DFT results

ScRhNiCu (F-43m, cubic) by DFT-HSE06 → B0 149 GPa
RbKAuSb (Ama2) by DFT-PBEsol → B0 18 GPa
Cd₂HgSeTe₂ (Imm2, orthorhombic) by PET-OMAD-S (machine-learned potential) → B0 43 GPa
VHfTaC₃ (P-3m1, trigonal) by PET-OMAD-S (machine-learned potential) → B0 274 GPa
WPdPt (Cmcm, orthorhombic) by PET-OMat-S (machine-learned potential) → B0 252 GPa
MgAl₄ (I4/m, tetragonal) by DFT-PBEsol → B0 70 GPa
KBa₂SbO₅ (Immm, orthorhombic) by DFT-PBEsol → B0 82 GPa
Sn₂GeS₂Se₄ (P3m1, trigonal) by rVV10 → B0 35 GPa